First-principles data

amorphous InGaZnO4 with 6.9 OH/nm², band of the bend of OH bonded to Ga and In (the highest in wavenumber of 3 such; 2 modes per cell) at the reacting site after the step O-H* + MoO2Cl2 → O-MoO2Cl* + HCl, 1.2 nm² per periodic cell / rev-vdW-DF2 (remark: such values missed their lab check in r2SCAN+rVV10; one small patch, and a learned potential made the glass; the product may have lower forms) / intensity-weighted average harmonic wavenumber: 1087 1/cm